DFT results

Within r2SCAN, amorphous InGaZnO4 (quenching rate = 270 K/ps) with one O atom replaced by F (on the oxygen site formerly bound to gallium at 1.84 Å, zinc at 2.05 and 2.18 Å and indium at 2.14 Å, Fermi energy at the conduction band edge, with respect to ½F2 and ½O2) (remark: a learned potential made the glass; not checked against measurements; one site in one model) is found to have an E_f (q = +1) of -0.61 eV.

Within RPBE//rev-vdW-DF2, CH3N(CH)NH2 adsorbed on the Rh (111) facet (remark: the same calculation in rev-vdW-DF2 missed its lab check) is found to have a ΔE_form with CH4, NH3 and H2 gases as the energy reference of 4.23 eV.

Within rev-vdW-DF2, CHCCHCCCHCO adsorbed on the Ru (10-11) facet (remark: this method missed its lab check) is found to have a ΔE_form with CH4, H2O and H2 gases as the energy reference of 6.12 eV.

Within rev-vdW-DF2, MoH(CO) adsorbed on the Mo (110) facet (remark: this method missed its lab check) is found to have a ΔE_form (ref. Mo(s), CH4(g), H2O(g), H2(g)) of 0.83 eV.